Computed values

| compound | case | functional | remark | result |
|---|---|---|---|---|
| hcp Ru(0001) / hcp Ru(0001) interface with 12.3 Si atoms per nm² inserted | sequence from the lowest layer up, close-packed atomic rows parallel to each other | r²SCAN + Landauer transport | this method missed its lab check on sharp joins of pure metals; an idealized interface; a lower structure may exist | specific resistance 1.26 fΩ m²; mean electron reflection probability 68.1 %; Landauer conductance per area 0.5417 ×10¹⁵ S/m² |
| the Σ11 (554)/(-1-18)[1-10] asymmetric tilt grain boundary in bcc Mo | - | r²SCAN + Landauer transport | this method missed its lab check; may not be converged | specific resistance 1.09 fΩ m²; mean electron reflection probability (incident from the (554) grain) 56.7 %; mean electron reflection probability (incident from the (-1-18) grain) 57.7 %; Landauer conductance per area 0.5234 ×10¹⁵ S/m² |
| the asymmetric 44.4° grain boundary (1 -11 5)/(-1 -1 1) (Σ21) in CsCl-type NiAl | - | r²SCAN + Landauer transport | this method missed its lab check on pure metals' clean boundaries | specific resistance 0.744 fΩ m²; mean electron reflection probability (incident from the (1 -11 5) grain) 42.1 %; mean electron reflection probability (incident from the (-1 -1 1) grain) 45.6 %; Landauer conductance per area 0.5892 ×10¹⁵ S/m² |
| Σ49 (853)[-111] symmetric tilt grain boundary in bcc Ta | - | LAK + Landauer transport | the same calculation in r2SCAN missed its lab check | specific resistance 0.834 fΩ m²; mean electron reflection probability 57.8 %; Landauer conductance per area 0.6930 ×10¹⁵ S/m² |
| Σ21 (541)[-111] symmetric tilt grain boundary in rock-salt TiN | - | LAK + Landauer transport | the same calculation in r2SCAN missed its lab check on pure metals' clean boundaries | specific resistance 0.797 fΩ m²; mean electron reflection probability 50.3 %; Landauer conductance per area 0.6312 ×10¹⁵ S/m² |
| Σ5 (001) twist grain boundary in L12 Al3Sc | - | PBEsol + Landauer transport | the same calculation in r2SCAN missed its lab check on pure metals' clean boundaries | specific resistance 1.74 fΩ m²; mean electron reflection probability 50.4 %; Landauer conductance per area 0.2886 ×10¹⁵ S/m² |
| the bcc Mo(110) / fcc Ir(111) junction | listed from the bottom up, matched at 14:15 surface cells, strained by up to 1.1%, each crystal's close-packed rows turned from the last one's by 11° | LAK + Landauer transport | the same calculation in r2SCAN missed its lab check; an idealized interface | specific resistance 1.05 fΩ m²; mean electron reflection probability (incident from the lower Mo) 49.7 %; mean electron reflection probability (incident from the upper Ir) 69.3 %; Landauer conductance per area 0.5675 ×10¹⁵ S/m² |
| the Σ31 (7-32)[11-2] symmetric tilt grain boundary in bcc W | - | LAK + Landauer transport | the same calculation in r2SCAN missed its lab check | specific resistance 1.73 fΩ m²; mean electron reflection probability 56.3 %; Landauer conductance per area 0.3264 ×10¹⁵ S/m² |
| Σ57 (445)[1-10] symmetric tilt grain boundary in fcc Ir | - | PBEsol+SOC + Landauer transport | the same calculation in r2SCAN missed its lab check | specific resistance 0.435 fΩ m²; mean electron reflection probability 44.3 %; Landauer conductance per area 1.019 ×10¹⁵ S/m² |
| asymmetric 61.9° grain boundary (1 -5 5)/(-7 -1 1) (Σ17) in CsCl-type IrAl | - | r²SCAN + Landauer transport | this method missed its lab check on pure metals' clean boundaries; may not be converged | specific resistance 9.51 fΩ m²; mean electron reflection probability (incident from the (1 -5 5) grain) 74.6 %; mean electron reflection probability (incident from the (-7 -1 1) grain) 75.4 %; Landauer conductance per area 0.07890 ×10¹⁵ S/m² |
| Σ15 (5-12)[11-2] symmetric tilt grain boundary in fluorite CoSi2 | - | r²SCAN + Landauer transport | this method missed its lab check on pure metals' clean boundaries; a lower structure may exist | specific resistance 1.84 fΩ m²; mean electron reflection probability 59.5 %; Landauer conductance per area 0.3239 ×10¹⁵ S/m² |
| two-terminal structure with fcc Ir(111) leads joined by a bcc Ta(110) film of 7 atomic layers | stack listed bottom to top, 6:5:6 surface unit cells, maximum strain 0.9%, twist between close-packed rows of successive crystals 19° then 19°, leads twinned | PBEsol+SOC + Landauer transport | the same calculation in r2SCAN missed its lab check on sharp joins of pure metals; an idealized interface | specific resistance 1.51 fΩ m²; mean electron reflection probability 73.1 %; Landauer conductance per area 0.4853 ×10¹⁵ S/m² |
| Rh-rich antiphase boundary formed on (1 1 1) between domains of CsCl-type RhAl displaced by 1/2[1 -1 1] | - | r²SCAN + Landauer transport | this method missed its lab check on pure metals' clean boundaries; may not be converged | specific resistance 1.43 fΩ m²; mean electron reflection probability 37.5 %; Landauer conductance per area 0.2628 ×10¹⁵ S/m² |
| Σ3 (110)/(114) asymmetric tilt boundary about [1-10] in CsCl-type RuAl | - | LAK + Landauer transport | the same calculation in r2SCAN missed its lab check on pure metals' clean boundaries | specific resistance 1.39 fΩ m²; mean electron reflection probability (incident from the (110) grain) 65.7 %; mean electron reflection probability (incident from the (114) grain) 64.3 %; Landauer conductance per area 0.4665 ×10¹⁵ S/m² |
| the Σ21 (4-21)[11-2] symmetric tilt grain boundary in rock-salt TaC | - | r²SCAN + Landauer transport | this method missed its lab check on pure metals' clean boundaries; may not be converged | specific resistance 1.82 fΩ m²; mean electron reflection probability 66.3 %; Landauer conductance per area 0.3639 ×10¹⁵ S/m² |
| the fcc Al(111) / 4 atomic planes of bcc Ta(110) / fcc Al(111) junction | listed from the bottom up, matched at 6:5:6 surface cells, strained by up to 3.1%, each crystal's close-packed rows turned from the last one's by 19° then 19°, the two leads twinned | LAK + Landauer transport | the same calculation in r2SCAN missed its lab check on sharp joins of pure metals; an idealized interface | specific resistance 1.94 fΩ m²; mean electron reflection probability 73.0 %; Landauer conductance per area 0.3766 ×10¹⁵ S/m² |
| fcc Cu(111)/TiN(111)/fcc Cu(111) junction with 11 atomic layers of N-terminated rock-salt TiN | layers named in order from the bottom, domain matching 13:9:13 in surface cells, strain within 1%, close-packed rows offset in azimuth by 14° then 14° relative to the preceding layer, two leads crystallographically aligned | r²SCAN + Landauer transport | this method missed its lab check on sharp joins of pure metals; an idealized interface | specific resistance 2.75 fΩ m²; mean electron reflection probability 75.4 %; Landauer conductance per area 0.2744 ×10¹⁵ S/m² |
| bcc Mo(110) metal-to-metal contact with an interfacial layer of melt-quenched MoO2, ca. 14 Å thick | lowest-E of 3 small models, layers in order from the bottom up, parallel close-packed rows | LDA + Landauer transport | the same calculation in r2SCAN missed its lab check on sharp joins of pure metals; a learned potential made the glass; its magnetic state is unsure | specific resistance 12.2 fΩ m²; mean electron reflection probability 93.6 %; Landauer conductance per area 0.07692 ×10¹⁵ S/m² |
| the (212) twin boundary in C11b WSi2 | - | LAK + Landauer transport | the same calculation in r2SCAN missed its lab check on pure metals' clean boundaries; sensitive to the cell, as the crystal has few channels | specific resistance 16.5 fΩ m²; mean electron reflection probability 69.6 %; Landauer conductance per area 0.04213 ×10¹⁵ S/m² |
| the fcc Cu(111) / fcc Rh(111) junction | the lowest in energy of 3 small samples, listed from the bottom up, matched at 13:12 surface cells, strained by up to 1.1%, each crystal's close-packed rows turned from the last one's by 16°, with about 50% of the atoms exchanged at random between the two interfacial planes | r²SCAN + Landauer transport | this method missed its lab check on sharp joins of pure metals; the mixing is imposed, and needn't be stable; it has moments that may be an artifact | specific resistance 0.702 fΩ m²; mean electron reflection probability (incident from the lower Cu) 34.6 %; mean electron reflection probability (incident from the upper Rh) 67.6 %; Landauer conductance per area 0.7278 ×10¹⁵ S/m² |
| hcp Ru(0001) / Ti-terminated C49 TiSi2(010) junction | stacking from bottom to top, 12:6 coincidence cell, strain ≤ 1.8%, close-packed rows rotated by 14° from one crystal to the next | PBEsol + Landauer transport | the same calculation in r2SCAN missed its lab check on sharp joins of pure metals; an idealized interface | specific resistance 6.57 fΩ m²; mean electron reflection probability (incident from the lower Ru) 93.4 %; mean electron reflection probability (incident from the upper TiSi2) 51.6 %; Landauer conductance per area 0.1103 ×10¹⁵ S/m² |
| the (0001) twin boundary in WC-type TaN | - | r²SCAN + Landauer transport | this method missed its lab check on pure metals' clean boundaries; sensitive to the cell, as the crystal has few channels; may not be converged | specific resistance 101 fΩ m²; mean electron reflection probability 70.2 %; Landauer conductance per area 0.006940 ×10¹⁵ S/m² |
| the Σ5 (740)/(810)[001] asymmetric tilt grain boundary in fcc Cu | - | r²SCAN + Landauer transport | this method missed its lab check | specific resistance 0.196 fΩ m²; mean electron reflection probability (incident from the (740) grain) 19.7 %; mean electron reflection probability (incident from the (810) grain) 16.8 %; Landauer conductance per area 0.9315 ×10¹⁵ S/m² |
| bcc W(110)/O (7 at./nm²)/fcc Cu(111) stack | stacking from bottom to top, 14:18 coincidence cell, strain ≤ 1.3%, close-packed rows rotated by 6° from one crystal to the next | LAK + Landauer transport | the same calculation in r2SCAN missed its lab check on sharp joins of pure metals; an idealized interface | specific resistance 1.99 fΩ m²; mean electron reflection probability (incident from the lower W) 54.7 %; mean electron reflection probability (incident from the upper Cu) 71.6 %; Landauer conductance per area 0.3174 ×10¹⁵ S/m² |
| interface of hexagonal close-packed ruthenium (0001) with face-centered cubic rhodium (111) | the lowest in energy of 3 small samples, listed from the bottom up, strained by up to 0.3%, close-packed rows parallel, with about 25% of the atoms exchanged at random between the two interfacial planes | LAK + Landauer transport | the same calculation in r2SCAN missed its lab check on sharp joins of pure metals; the mixing is imposed, and needn't be stable | specific resistance 0.317 fΩ m²; mean electron reflection probability (incident from the lower Ru) 29.6 %; mean electron reflection probability (incident from the upper Rh) 46.2 %; Landauer conductance per area 1.197 ×10¹⁵ S/m² |
| sigma-3 asymmetric tilt grain boundary (441)/(225) with tilt axis [1-10] in fcc Au | - | r²SCAN + Landauer transport | this method missed its lab check | specific resistance 0.113 fΩ m²; mean electron reflection probability (incident from the (441) grain) 10.2 %; mean electron reflection probability (incident from the (225) grain) 8.00 %; Landauer conductance per area 0.8034 ×10¹⁵ S/m² |
| 82° (-5 5 -6)/(2 1 -1) asymmetric grain boundary in θ-CuAl2 | - | LAK + Landauer transport | the same calculation in r2SCAN missed its lab check on pure metals' clean boundaries | specific resistance 0.731 fΩ m²; mean electron reflection probability (incident from the (-5 5 -6) grain) 41.8 %; mean electron reflection probability (incident from the (2 1 -1) grain) 40.0 %; Landauer conductance per area 0.5594 ×10¹⁵ S/m² |
| (10-12)[1-210] symmetric tilt grain boundary in AlB2-type TiB2 | - | r²SCAN + Landauer transport | this method missed its lab check on pure metals' clean boundaries | specific resistance 3.41 fΩ m²; mean electron reflection probability 51.7 %; Landauer conductance per area 0.1519 ×10¹⁵ S/m² |
| fcc Cu(001) / bcc Mo(001) junction | stacking from bottom to top, 8:5 coincidence cell, strain ≤ 0.8%, close-packed rows rotated by 18° from one crystal to the next | PBEsol + Landauer transport | the same calculation in r2SCAN missed its lab check; an idealized interface | specific resistance 1.01 fΩ m²; mean electron reflection probability (incident from the lower Cu) 51.8 %; mean electron reflection probability (incident from the upper Mo) 57.5 %; Landauer conductance per area 0.5396 ×10¹⁵ S/m² |
| (50-52) twin GB in MoP (WC prototype) | - | LAK + Landauer transport | the same calculation in r2SCAN missed its lab check on pure metals' clean boundaries; a lower structure may exist; may depend on the cell's size | specific resistance 3.00 fΩ m²; mean electron reflection probability 64.6 %; Landauer conductance per area 0.2153 ×10¹⁵ S/m² |
| fcc Rh(111)/TaN(111)/fcc Rh(111) junction with 3 atomic layers of Ta-terminated rock-salt TaN | stack listed bottom to top, 4:3:4 surface unit cells, maximum strain 0.1%, twist between close-packed rows of successive crystals 30° then 30°, leads twinned | LAK + Landauer transport | the same calculation in r2SCAN missed its lab check on sharp joins of pure metals; an idealized interface | specific resistance 1.04 fΩ m²; mean electron reflection probability 69.8 %; Landauer conductance per area 0.6723 ×10¹⁵ S/m² |
| the MnP-type NiSi(010) / Si-terminated fluorite NiSi2(111) junction | listed from the bottom up, matched at 4:9 surface cells, strained by up to 1.7%, each crystal's close-packed rows turned from the last one's by 13° | LAK + Landauer transport | the same calculation in r2SCAN missed its lab check on sharp joins of pure metals; an idealized interface | specific resistance 3.61 fΩ m²; mean electron reflection probability (incident from the lower NiSi) 66.9 %; mean electron reflection probability (incident from the upper NiSi2) 65.8 %; Landauer conductance per area 0.1837 ×10¹⁵ S/m² |